DFT results

Nd2CuSn6 [Cmmm] by r²SCAN -> volume 26 Å³/atom
hexagonal Al4SiC4 by the Wannier-Mott model (on r2SCAN's masses and permittivity) (remark: by the Wannier-Mott model) -> calculated binding energy of the exciton that the optical gap counts 0.06 eV
LiPr2(CN2)2F3 [C2/c] by r²SCAN -> density 4.78 g/cm³, energy above competing phases -3 meV/atom
TiCd8Sn4Ge3P16 [I-4] by evGW0 -> calculated band gap 1.8 eV
Fe5Ir7 [Cmmm], (201) surface by r²SCAN -> adsorption energy of whole H2O in r2SCAN -0.50 eV
(100) Cu2HgSnTe2Se2 surface [C2] by the study of adsorption in HSE06+D4 (starting from r2SCAN+rVV10's structures) -> adsorption energy of O by HSE06+D4 1.88 eV, adsorption energy of S by HSE06+D4 0.78 eV, adsorption energy of O less that of S by HSE06+D4 1.105 eV
Sn6SiO8 [P63mc] by DD-RSH-CAM with spin-orbit coupling -> calculated band gap 3.0 eV
Ca4Pd3Cu [Pmm2], Mg(i) by r²SCAN (remark: with one Pd atom pushed out of its site, with the framework broken) -> binding energy of one added Mg atom -0.67 eV
CaMgGe [Pnma] by r²SCAN -> density 3.28 g/cm³, energy above competing phases -93 meV/atom, cohesive energy 3.22 eV/atom
TaNb [Cmmm] by r2SCAN+rVV10 -> volume 18 Å³/atom
ZnAs2 (zinc diarsenide) [I4122] by r2SCAN+rVV10 -> formation energy -0.1 eV/atom; vs observed: ZnAs2 (P21/c): formation enthalpy = -10 kcal/mol (298 K)
Ga4GeS4 [Pa-3] by r2SCAN, without spin-orbit coupling, over all directions -> mean electron effective mass 0.22 m_e